{"compound": "F8 Ge2 Sn1", "space_group": "C2/m", "method": "r²SCAN+rVV10", "formation energy from the elements [eV per atom]": -2.4}
{"compound": "C1 N5 Nb2 Ti4 (100)", "space_group": "C2/m", "system": "slab thickness = 9.1 Å", "method": "r²SCAN", "specific surface energy [J m⁻²]": 2.7}
{"compound": "TiRu3P2", "space_group": "Pmc21", "system": "(010) surface, 20.4 Å film", "method": "r²SCAN+D3(BJ)", "remark": "doubtful: it includes the strain energy of another functional's geometry", "specific surface energy [J m⁻²]": 2.8}
{"compound": "Be1 Hg1 Te3 Zn1", "space_group": "Imm2", "method": "r²SCAN", "electron effective mass m* [mₑ]": 0.11}
{"compound": "Cr2 Ti1", "system": "(10-10)-oriented slab, ≈8 Å thick, Cr → Mo substitution at the outermost Cr sites", "method": "DFT-LDA", "WF [eV]": 4.2}
{"compound": "Pb1 S1 Se1 Sn1", "space_group": "P21/m", "system": "point defect V(Sn)^0, 32-site supercell, all Δμ = 0 relative to the elemental phases", "method": "GGA-PBEsol", "ΔEf [eV]": 1.3}
{"compound": "In3Al2N2P3", "space_group": "Imm2", "method": "HSE12s", "theoretical lowest direct band-gap energy E_dir [eV]": 1.027}
{"compound": "Al2 S5 Se1 Zn3", "space_group": "R3", "system": "point defect Se(S)^0 (site 1 of 3), 33-site supercell", "method": "GGA-PBEsol", "theoretical largest energy gap near the Fermi level [eV]": 2.341, "theoretical energy gap between occupied and unoccupied states [eV]": 2.341}
{"compound": "delta-Pd2Al3", "space_group": "P-3m1", "system": "Ag substituting for Pd, 5.56% Ag", "method": "r²SCAN", "DOS near EF (about ±0.4 eV) [states/eV per atom]": 0.221}
{"compound": "HfCo4Ge6", "space_group": "I-42m", "system": "Sb substituting for Ge (site 1 of 2), 1 in 18", "method": "vdW-DF-cx", "DOS near EF (about ±0.4 eV) [states/eV per atom]": 0.545}
{"compound": "Al3 Co1 Ru2", "space_group": "P4/mmm", "method": "SevenNet-l3i5 (machine-learned potential)", "K0 [GPa]": 207}
{"compound": "B1 Ni6 Sn2 (111)", "space_group": "Fm-3m", "system": "slab thickness = 17.4 Å", "method": "r²SCAN+rVV10", "WF [eV]": 4.9}